Computed values

K2PtC2 in P-3m1, holes by r2SCAN with spin–orbit coupling (remark: The undoped crystal's own electrons and holes change the coefficient by 10 μV/K or more up to 10¹⁸ per cm³ at 600 K and up to 10¹⁹ at 900 K, and the second set's often at heavier doping and lower temperature too. Those values hang on the gap, and on giving electrons and holes the same relaxation time. r2SCAN usually makes a gap too narrow. HSE06 gives these bands a gap of 1.32 eV) => thermopower at 600 K for a doping level of 1e+18 cm⁻³ 700 μV K⁻¹, thermopower at 600 K for a doping level of 1e+19 cm⁻³ 526 μV K⁻¹, thermopower at 600 K for a doping level of 1e+20 cm⁻³ 327 μV K⁻¹, thermopower at 600 K for a doping level of 1e+21 cm⁻³ 119 μV K⁻¹
CuLuSrS3 in Cmcm, conduction electrons by HSE06 with spin–orbit coupling => thermopower at 600 K for a doping level of 1e+18 cm⁻³ -514 μV K⁻¹, thermopower at 600 K for a doping level of 1e+19 cm⁻³ -318 μV K⁻¹, thermopower at 600 K for a doping level of 1e+20 cm⁻³ -140 μV K⁻¹
tetragonal dimagnesium cobalt pentahydride, mobile holes (h⁺) by r2SCAN with spin–orbit coupling (remark: The undoped crystal's own electrons and holes change the coefficient by 10 μV/K or more up to 10¹⁹ per cm³ at 600 K and up to 10²⁰ at 900 K, and the second set's often at heavier doping and lower temperature too. Those values, of which some even have their sign reversed, hang on the gap, and on giving electrons and holes the same relaxation time. r2SCAN usually makes a gap too narrow. HSE06 gives these bands a gap of 1.32 eV) => thermopower at 600 K for a doping level of 1e+18 cm⁻³ -170 μV K⁻¹, thermopower at 600 K for a doping level of 1e+19 cm⁻³ 234 μV K⁻¹, thermopower at 600 K for a doping level of 1e+20 cm⁻³ 291 μV K⁻¹, thermopower at 600 K for a doping level of 1e+21 cm⁻³ 112 μV K⁻¹
Sr3SiO5 (strontium oxyorthosilicate) in I4/mcm, conduction electrons by r2SCAN with spin–orbit coupling => thermopower at 600 K for a doping level of 1e+18 cm⁻³ -592 μV K⁻¹, thermopower at 600 K for a doping level of 1e+19 cm⁻³ -398 μV K⁻¹, thermopower at 600 K for a doping level of 1e+20 cm⁻³ -232 μV K⁻¹, thermopower at 600 K for a doping level of 1e+21 cm⁻³ -109 μV K⁻¹
Ruddlesden-Popper Ba2ZrO4 in I4/mmm, electrons by HSE06 with spin–orbit coupling => thermopower at 600 K for a doping level of 1e+18 cm⁻³ -580 μV K⁻¹, thermopower at 600 K for a doping level of 1e+19 cm⁻³ -382 μV K⁻¹, thermopower at 600 K for a doping level of 1e+20 cm⁻³ -186 μV K⁻¹, thermopower at 600 K for a doping level of 1e+21 cm⁻³ -48 μV K⁻¹
Na3Rh(NO2)6 (sodium rhodium nitrite) in R-3m, mobile holes (h⁺) by HSE06 with spin–orbit coupling => thermopower at 600 K for a doping level of 1e+18 cm⁻³ 786 μV K⁻¹, thermopower at 600 K for a doping level of 1e+19 cm⁻³ 587 μV K⁻¹, thermopower at 600 K for a doping level of 1e+20 cm⁻³ 389 μV K⁻¹, thermopower at 600 K for a doping level of 1e+21 cm⁻³ 188 μV K⁻¹
CdCaGe in P-62m, mobile holes (h⁺) by HSE06 with spin–orbit coupling => thermopower at 600 K for a doping level of 1e+18 cm⁻³ -48 μV K⁻¹, thermopower at 600 K for a doping level of 1e+19 cm⁻³ -42 μV K⁻¹, thermopower at 600 K for a doping level of 1e+20 cm⁻³ 11 μV K⁻¹, thermopower at 600 K for a doping level of 1e+21 cm⁻³ 38 μV K⁻¹
GaGeF5 in Immm, holes by r2SCAN with spin–orbit coupling => thermopower at 600 K for a doping level of 1e+18 cm⁻³ 748 μV K⁻¹, thermopower at 600 K for a doping level of 1e+19 cm⁻³ 550 μV K⁻¹, thermopower at 600 K for a doping level of 1e+20 cm⁻³ 352 μV K⁻¹, thermopower at 600 K for a doping level of 1e+21 cm⁻³ 163 μV K⁻¹
AuAgO2 in P21/c, conduction electrons by HSE06 with spin–orbit coupling => thermopower at 600 K for a doping level of 1e+18 cm⁻³ -640 μV K⁻¹, thermopower at 600 K for a doping level of 1e+19 cm⁻³ -442 μV K⁻¹, thermopower at 600 K for a doping level of 1e+20 cm⁻³ -248 μV K⁻¹, thermopower at 600 K for a doping level of 1e+21 cm⁻³ -82 μV K⁻¹
Sr2NO6H3 in P-62m, mobile holes (h⁺) by r2SCAN with spin–orbit coupling (remark: The holes are so heavy that they may hop rather than move in bands, which the calculation assumes) => thermopower at 600 K for a doping level of 1e+18 cm⁻³ 856 μV K⁻¹, thermopower at 600 K for a doping level of 1e+19 cm⁻³ 657 μV K⁻¹, thermopower at 600 K for a doping level of 1e+20 cm⁻³ 459 μV K⁻¹, thermopower at 600 K for a doping level of 1e+21 cm⁻³ 262 μV K⁻¹
C16H8Cl2Cu2N4O2 in P-1, mobile holes (h⁺) by HSE06 with spin–orbit coupling (remark: The holes are so heavy that they may hop rather than move in bands, which the calculation assumes) => thermopower at 600 K for a doping level of 1e+18 cm⁻³ 667 μV K⁻¹, thermopower at 600 K for a doping level of 1e+19 cm⁻³ 552 μV K⁻¹, thermopower at 600 K for a doping level of 1e+20 cm⁻³ 355 μV K⁻¹, thermopower at 600 K for a doping level of 1e+21 cm⁻³ 156 μV K⁻¹
barium tetragermanate-type BaSi4O9 in P321, mobile holes (h⁺) by HSE06 with spin–orbit coupling => thermopower at 600 K for a doping level of 1e+18 cm⁻³ 730 μV K⁻¹, thermopower at 600 K for a doping level of 1e+19 cm⁻³ 531 μV K⁻¹, thermopower at 600 K for a doping level of 1e+20 cm⁻³ 334 μV K⁻¹, thermopower at 600 K for a doping level of 1e+21 cm⁻³ 143 μV K⁻¹